[DFT-PBEsol] InAgTeSe (#4): energy of mixing from AgInTe2 and AgInSe2 in the P21 structure = 8.976 meV/atom
[DFT-HSE06] In4Ag4TeSe7 (#1) (remark: doubtful: it includes the strain energy of another functional's geometry): energy of mixing from AgInTe2 and AgInSe2 in the P21 structure = 1.682 meV/atom